Computed values

HSE06 on r²SCAN geometries run on In2O3 in the amorphous state, In atom (neighbours O at 2.02, 2.06, 2.06, 2.15 and 2.47 Å; nearest metal In at 3.31 Å; 3.27 Å from the defect) at interstitial H (charge +1; as a hydroxyl; nearest metals In at 2.6 Å, In at 2.7 Å, In at 3.1 Å, In at 3.3 Å and In at 3.4 Å) (remark: such values missed their lab check, which had only other elements; a learned potential made the glass; includes a lasting rearrangement of the glass) finished: nuclear quadrupole interaction constant C_Q(¹¹⁵In) = 260 MHz, η_Q = 0.81
r²SCAN+rVV10 run on AlN(10-10) terminated by Al–NH2 and N–H groups (one per surface Al and N, respectively), reaction N-AlMeCl* + NH2 → N-AlMe(NH2)* + Cl (ligand's substitution by a radical; following N-H* + AlMe2Cl → N-AlMeCl* + CH4; the grafted Al is bonded to one N and one NH2 of the surface), slab area 0.93 nm² per cell (remark: so low a frequency is only rough) finished: saddle-point imaginary-mode frequency (lower bound) = 103 cm⁻¹
ωB97M-V/C-PCM//B3LYP-D4 run on aqueous-phase attack of the HF2⁻ ion that cleaves the Si–N bond of SiF3-N(SiH3)2 (a cluster representing silicon nitride), cluster-continuum, 1 added explicit waters, etchant at 1 M, addition–elimination via an adduct (remark: this method missed its lab check; with so few waters the barrier may be far off; ωB97M-V's Si-N barriers are far below those from measured etch rates) finished: largest free energy barrier at 25 °C measured from the reactants or any preceding minimum = 47.8 kJ mol⁻¹, log10 of the Eyring rate constant per bond (s⁻¹) at 25 °C and 1 M etchant = 4.4
RPBE//rev-vdW-DF2 run on Cp adsorbed on Ni-terminated δ-Ni2Si(100) (axes b < a < c) precovered with 15.3 Si per nm², cell cross-section 1.05 nm^2 (remark: the same calculation in rev-vdW-DF2 missed its lab check on clean surfaces) finished: ΔE_form (ref. CH4(g) and H2(g)) = 6.79 eV, weakening of adsorption relative to the clean surface (positive if weaker) = 0.63 eV
r²SCAN+rVV10 run on W substituting for Co at the coincidence interface of Si-terminated CoSi2(111) with two sheets of graphene, one solute atom per 1.10 nm², matched at 3:7 surface cells, rotated by 10.9°, graphene strained by 0.1% and 0.1% (remark: not checked against measurements; an idealized interface, with no sites tried inside the graphene) finished: free-surface segregation energy from its most stable form, off the lattice sites beside an empty Co site, in bulk CoSi2 (negative if bound) (solute on the CoSi2 fracture surface) = -0.71 eV
r²SCAN run on ruthenium (Ru) [P63/mmc, hexagonal], ordered alloy with W substituting for 1 of 16 Ru atoms, neutral Ru15W supercell, space group P-6m2, uniaxial tension along [0001], all other stress components relaxed finished: transverse strain along [2-1-10] at 1% tensile strain = -0.2 %, transverse strain along [2-1-10] at 2.5% tensile strain = -0.5 %, transverse strain along [2-1-10] at 5% tensile strain = -1.0 %, transverse strain along [2-1-10] at 7.5% tensile strain = -1.4 %, transverse strain along [2-1-10] at 10% tensile strain = -1.7 %, transverse strain along [2-1-10] at 11.2% tensile strain = -1.9 %
r²SCAN run on monoclinic HfO2 [P21/c], Ti on Hf's site next to a vacancy of O, on the O site with 3 Hf neighbours at a mean 2.08 Å, net spin 1 μB at charge +1 and 2 μB at charge 0 (remark: the spin is unsure; the host also self-traps holes; such values missed their lab check) finished: emission linewidth at 0 K for hole capture by the 0 charge state = 0.48 eV
HSE06 run on interstitial Li near the interface of HfO2/SiO2 on Si(001) (model 2), 2.3 Å into the amorphous SiO2 from interface 3, the second interface of SiO2 with HfO2, bonded to 2 O at charge +1 (remark: one site in one model) finished: total spin magnetisation in charge state +1 = 0.00 μB, Li–O bond length, the shortest bond of the Li atom, in charge state +1 = 1.897 angstrom, IAO charge on the lithium atom (q = +1) = 0.86 e
r²SCAN+rVV10 run on amorphous GeS2, reaction S-S + CH3OH → S-OCH3 + H-S of one molecule with one S-S bond, lowest found in a search over such bonds (remark: this method missed its lab check on reaction energies; a learned potential made the glass) finished: energy of the product minus that of the free molecule plus the empty glass = 0.47 eV
r²SCAN + one-dimensional multiphonon theory with HSE06 coupling run on diamond cubic Si [Fd-3m], N on Si's site next to interstitial C, net spin 1 μB at charge 0 and 0 μB at charge -1 (remark: such values missed their lab check badly, and real capture can be far faster) finished: direct MPE electron capture cross section at room temperature (initial charge 0) = 1.2e-14 cm²
r²SCAN+rVV10 run on β-Si3N4(0001) with 6.0 NH2 and 6.0 NH per nm², band of the symmetric N-H stretch of NH2 bonded to Hf and N (one mode per cell) at the reacting site after the step N-HfCl3* + N2H4 → N-HfCl2(NHNH2)* + HCl (earlier: HfCl4 binds at N-H and loses Cl as HCl), 1.5 nm² cell (remark: such values missed their lab check in r2SCAN+rVV10; the product may have lower forms) finished: harmonic wavenumber = 3404 cm⁻¹, Morse estimate of the anharmonic vibrational wave number = 3233 cm⁻¹, ν̃_harm with H replaced by ²H = 2454 cm⁻¹
r²SCAN run on nitrogen vacancy near the interface of (0001)-oriented GaN with HfO2, interface 1: Ga-polar GaN(0001) against HfO2, site 1.5 Å into GaN with 4 Ga neighbours (remark: one site in one model; shallow levels aren't counted; the defect moves or rebonds away from this site; includes a wider rearrangement of the stack) finished: stable charge state q at E_F = E_V (GaN) = 3 e, favored charge state under n-type-limit conditions, E_F = E_C of GaN = 1 e
ωB97M(2) with measured sublimation enthalpies run on reaction Cu(P(CH3)3)Cp(g) + 1/2 HCHO(g) → Cu(s) + CpH(g) + P(CH3)3(g) + 1/2 CO(g) (remark: the same calculation in ωB97M-V missed its lab check) finished: reaction enthalpy ΔH at T = 298 K = 0.28 eV
ωB97X-D3(BJ) run on gaseous Pt(N(CH3)2)(CH3)(CO)2 finished: total dipole moment = 1.31 D
r²SCAN+rVV10 run on hydroxylated (0001) surface of α-Al2O3 with a bridging OH density of 15.3 nm⁻², reaction O-H* + Mn(EtCp)2 → O-Mn(EtCp)* + EtCpH (first ligand exchange), periodic surface cell, 1.37 nm² (remark: not checked against measurements) finished: energy required to desorb the gaseous product = 0.81 eV
DD-r²SCAN run on A-lanthanum oxide, antimony at the lanthanum position, spin magnetic moments of 1 and 0 μB in charge states +1 and 0, respectively (remark: one charge is never the lowest (negative U); such barriers missed their lab check, and real ones can be far lower) finished: classical e⁻ capture barrier (CCD curve crossing, q_initial = +1) = 1.15 eV, Marcus barrier height for electron trapping at the defect with charge +1 = 1.22 eV
PBEsol (partly with r²SCAN force constants) + T-matrix and Boltzmann transport run on α-gallium oxide [R-3c, rhombohedral], tungsten at the gallium position, q = +3, defect density 1×10²⁰ cm⁻³, RTA at 300 K, without phonon-carrier scattering (remark: the same calculation in r2SCAN missed its lab check on dopants that give free carriers; the defect's scattering is probably a little low) finished: vibrational frequency below which modes carry 50% of the phonon heat flux = 2.2 THz, phonon MFP at 50% thermal conductivity accumulation = 50 nm
harmonic transition-state theory on rev-vdW-DF2 run on N2O* decomposition to N2* + O* over Rh(111) in the presence of coadsorbed ethylcyclopentadienyl (EtCp) at 1.9 nm⁻², cell cross-section 1.57 nm^2 (remark: this method missed its lab check on clean surfaces' barriers; no saddle was found on the path) finished: log10(k_1/s⁻¹), forward step, T = 200 °C = 13.0, log10(k_1/s⁻¹), forward step, T = 300 °C = 13.1, log10(k_1/s⁻¹), forward step, T = 400 °C = 13.1, 300 °C reverse rate constant per site at unit coverages, log10(k/s⁻¹) = -6.7, log10 of the reactive sticking probability at 300 °C, assuming no blocking by the layer = 0.0
r²SCAN run on V_Ga near the interface of SiO2 on the polar faces of Al0.25Ga0.75N, Al0.25Ga0.75N side of interface 1 (metal face (0001), against SiO2), 5.8 Å deep, coordinated by 4 N (remark: one site in one model; a metastable level in HSE06; the defect moves or rebonds away from this site; an unsure charge correction; a broken-symmetry spin state; the same calculation in HSE06 missed its lab check) finished: Fermi level position above the Al0.25Ga0.75N VBM where the stable charge state changes between +3 and 0 = 0.35 eV
HSE06 run on m-zirconia, complex formed by nitrogen at the oxygen position and nitrogen at the oxygen position, charge +3, spin 1/2, on the O site with 3 Zr at a mean 2.09 Å and the O site with 3 Zr at a mean 2.09 Å, about C1 symmetry, nucleus: O with 4 Zr at 2.10 to 2.39 Å, 2.72 Å from the atom with the most spin finished: ¹⁷O isotropic hyperfine coupling constant = -3.54 MHz, uniaxial hyperfine constant b of the oxygen-17 nucleus (A∥ = a + 2b) = -1.43 MHz, nuclear quadrupole coupling constant of ¹⁷O = 0.65 MHz, quadrupolar asymmetry parameter η_Q = 0.60, atomic spin population (Voronoi partitioning) = 0.009 electrons, p-orbital spin population in the atom's PAW sphere = 0.006 electrons
r²SCAN run on amorphous Ga-Zn-O with Ga:Zn = 5:1, Ga atom (bonded to 4 O; 2.38 Å from the defect) at interstitial H (charge +1; as a hydroxyl; nearest metals Ga at 2.4 Å, Ga at 2.4 Å, Ga at 2.8 Å, Ga at 3.0 Å and Ga at 3.1 Å) (remark: such values missed their lab check; a learned potential made the glass; the sign means little, as η is near 1) finished: NQCC C_Q for Ga-71 = -12.6 MHz, η_Q = 0.98
HSE06 run on zincblende zinc sulfide [F-43m, cubic], sulfur vacancy, spin magnetic moments of 1 and 0 μB in charge states -1 and -2, respectively finished: mass-weighted atomic displacement between the relaxed -1 and -2 charge states = 3.61 amu^½ Å, maximum displacement of any atom between the q = -1 and q = -2 geometries = 0.20 angstrom
RPBE//rev-vdW-DF2 run on Si3H8/IrSi(011) (b < a < c setting, Si-terminated) with 5.1 F/nm² preadsorbed, cell cross-section 1.57 nm^2 (remark: the same calculation in rev-vdW-DF2 missed its lab check on clean surfaces; an adsorbed state may be short-lived; it may split as it lands) finished: adsorption energy E_ads (negative = bound) = 0.29 eV
harmonic transition-state theory on r²SCAN+rVV10//rev-vdW-DF2 run on the reaction SiH2Cl2* → SiH2Cl* + Cl* on Ru/Si-terminated CsCl-type RuSi(110) precovered with 3.1 PF3 per nm², 0.97 nm² cell (remark: the same calculation in rev-vdW-DF2 missed its lab check on clean surfaces' barriers; it may split as it lands; the barrier may be too high, as the path starts above the reactants' lowest state) finished: log10(k_1/s⁻¹), forward step, T = 200 °C = 3.6, log10(k_1/s⁻¹), forward step, T = 300 °C = 5.2, log10(k_1/s⁻¹), forward step, T = 400 °C = 6.2
r²SCAN run on amorphous 2:1:3 indium-gallium-zinc oxide, Ga atom (bonded to 5 O; 3.45 Å from the defect) at an O vacancy with one H 3.7 Å away (charge +1; as H on metal; the missing O was bonded to 3 In and 2 Zn; the metals nearest to the vacant site are Zn at 2.2 Å, In at 2.2 Å, In at 2.3 Å, In at 2.5 Å and Zn at 2.5 Å) (remark: not checked against measurements; a learned potential made the glass; without the cell's charged background, about 0.2 eV higher per unit of positive charge; with the core hole its sign may differ) finished: initial-state Ga 1s core-level binding energy shift relative to the Ga average in the defect-free film = -0.25 eV, Ga 1s BE shift (initial state only, same atom, defective minus pristine) = -0.05 eV
r²SCAN+rVV10//rev-vdW-DF2 run on surface reaction CH3OH(ads) → CH3(ads) + OH(ads) on CH2CHCH2-covered Ir(211) (1.8 CH2CHCH2 per nm²), cell cross-section 1.09 nm^2 (remark: the same calculation in rev-vdW-DF2 missed its lab check on clean surfaces' barriers) finished: activation energy from the adsorbed reactant = 1.57 eV, reverse activation energy relative to the separately adsorbed products = 2.84 eV, E_a,app (from the gas-phase reactant) = 0.69 eV, TS energy shift, covered minus clean surface, gas-referenced = 0.20 eV
BEEF-vdW on rev-vdW-DF2 geometries run on clean aluminum (111) surface, ordered monolayer of the phosphonic acid C11H25O3P (R-PO(OH)2 → RPO3H* + ½ H2, R = undecyl), 1-molecule cell, 4.84 molecules/nm² (remark: this kind of calculation missed its lab check; such changes were mostly too negative; a thicker slab binds a little more weakly) finished: work-function modification Δϕ due to the coating = -1.97 eV
LAK on r²SCAN geometries run on amorphous 3:2:1 indium-gallium-zinc oxide, O atom (neighbours Ga at 1.86 Å (which has 4 O), Zn at 1.92 Å (4 O), In at 2.15 Å (5 O); 2.91 Å from the defect) at an O vacancy (charge 0; the missing O was bonded to 3 In; nearest metals In at 1.7 Å, In at 2.0 Å, In at 2.3 Å, Ga at 3.0 Å and Ga at 3.5 Å) (remark: such values missed their lab check; a learned potential made the glass) finished: ¹⁷O C_Q = 4.86 MHz, η_Q = 0.34
r²SCAN run on amorphous Ga-Zn-O with Ga:Zn = 1:2, O atom (neighbours Zn at 1.85 Å (which has 3 O), Ga at 1.87 Å (4 O), Ga at 1.91 Å (4 O); 1.99 Å from the defect) at an O vacancy (charge +2; the missing O was bonded to 1 Ga and 2 Zn; nearest metals Zn at 1.8 Å, Ga at 1.9 Å, Zn at 2.2 Å, Ga at 3.1 Å and Zn at 3.4 Å) (remark: such values missed their lab check; a learned potential made the glass; includes a lasting rearrangement of the glass) finished: ¹⁷O C_Q = 5.92 MHz, η_Q = 0.16
r²SCAN run on amorphous In-Zn-O with In:Zn = 2:1, O atom (bonded to 4 In; 3.10 Å from the defect) at interstitial H (charge -1; as a hydroxyl; nearest metals In at 2.4 Å, In at 2.6 Å, Zn at 2.7 Å, Zn at 2.7 Å and In at 2.8 Å) (remark: not checked against measurements; a learned potential made the glass; it may ionize in a larger cell; metals trap two of the electrons, and in HSE06 such forms are almost never as stable as charge +1; without the cell's charged background, about 0.2 eV higher per unit of positive charge; with the core hole its sign may differ) finished: initial-state O 1s core-level binding energy shift relative to the O average in the defect-free film = 0.10 eV, O 1s BE shift (initial state only, same atom, defective minus pristine) = -0.15 eV
harmonic transition-state theory on rev-vdW-DF2 run on reaction Al(C2H5)(Cp)* → Al(C2H5)* + (Cp)* on Al/Cu-terminated θ-CuAl2(101) (remark: this method missed its lab check on barriers) finished: log10(k_1/s⁻¹), forward step, T = 200 °C = 10.8, log10(k_1/s⁻¹), forward step, T = 300 °C = 11.1, log10(k_1/s⁻¹), forward step, T = 400 °C = 11.4, 300 °C reverse rate constant per site at unit coverages, log10(k/s⁻¹) = 10.0
r²SCAN on r²SCAN+rVV10 geometries run on bare W(110) surface, C atom (bonded to 3 H and C) of intact adsorbed BuNH2, coverage 0.88 × 10¹⁴ cm⁻² (remark: the hole is probably overscreened in this small cell) finished: Bader atomic charge q(C) in the core-hole final state, hole charge counted = -1.12 e, extra electrons in the adsorbate's Bader volumes with the core hole relative to the ground state (overestimate of charge transfer) = 0.32